Computed values

Q: What does r2SCAN give for Cs$_{2}$SnCl$_{4}$Br$_{2}$ in C2/m?
A: The crystallographic density D$_{x}$ is 3.780 g cm⁻³, the average nearest-neighbor distance is 2.769 Å, the lattice parameter a is 12.86 Å, the lattice parameter b is 7.446 Å, the unit cell dimension c is 6.295 Å and the angle β between the conventional lattice vectors a and c is 90.51 °.

Task: estimate the PET-MAD-S 1.6 (machine-learned potential) result for intermetallic TiRhPdAg in Pmmm.
Answer: lowest optical phonon frequency at Γ (imaginary shown as negative) 87.58 cm^-1